{"compound": "reaction of the SiO2 model cluster Si(OSiH3)F2-OSiH3 with two molecules of HF in water that breaks the Si–O bond", "system": "3 further explicit waters, etchant at 1 mol/L, its parts already together, associative path", "method": "LC-ωPBE-D3(BJ)/SMD//B3LYP-D4", "remark": "this method missed its lab check", "Gibbs energy barrier at 25 °C (largest rise from the reactants or any minimum reached first) [kJ/mol]": 55.6, "log10 of the Eyring rate per bond in s⁻¹ (25 °C, 1 mol/L of preassociated etchant)": 3.0}
{"compound": "AlHCl(ads) on Rh(111)", "method": "optB88-vdW//rev-vdW-DF2", "remark": "the same calculation in rev-vdW-DF2 missed its lab check; a bond is so stretched that an adsorbate may be little more than its pieces; some starts fell apart, so it may be short-lived", "formation energy (against Al(s) and HCl(g)) [eV]": -3.49}
{"compound": "the reaction CH2NH2* → CH2NH* + H* on Co/Si-terminated CoSi(100)", "method": "harmonic transition-state theory on optB88-vdW//rev-vdW-DF2", "remark": "the same calculation in rev-vdW-DF2 missed its lab check on barriers", "log10 of the forward rate constant in s⁻¹ (200 °C)": 0.6, "log10 of the forward rate constant in s⁻¹ (300 °C)": 2.8, "log10 of the forward rate constant in s⁻¹ (400 °C)": 4.4, "log10 of the backward rate constant in s⁻¹ (300 °C, per site at unit coverages)": 1.9}
{"compound": "gaseous AlMe(nBu)", "system": "name: butyl(methyl)aluminium", "method": "binary-encounter-Bethe (BEB) theory on Hartree-Fock orbitals with an ωB97M-V threshold", "remark": "not checked against measurements", "peak total electron-impact ionization cross section [Å²]": 17.3, "electron energy at the peak of the ionization cross section [eV]": 68}